Simulation summary

Task: estimate the PET-OMat-S (machine-learned potential) result for Ag3Cu3Sn2 (#38) (-0.8% isotropic strain within the (001) plane).
Answer: volume 17.1 Å3/atom

Q: What does MACE-MPA-0 (machine-learned potential) give for HfMo3N4 (#12) (uniaxial strain ε = +1.2% along [100])?
A: The energy difference ΔE with respect to the unstrained lattice is 1.984 meV atom⁻¹ and the stress along the uniaxial loading direction (positive for tension) is 4.929 GPa.